Calculated properties

With r²SCAN+rVV10, we obtain for an indium dopant on a tantalum site (In_Ta) in CuAl2-type NiTa2 [I4/mcm] (on 1 of 16 sublattice sites) a density of states within about 0.4 eV of the Fermi energy of 0.823 states/eV per atom.
Calculations on the (010) face of Sn3Ir2 [C2/c] (film 12.0 angstroms in thickness) with GGA-PBEsol yield a surface energy σ of 1.14 J/m^2.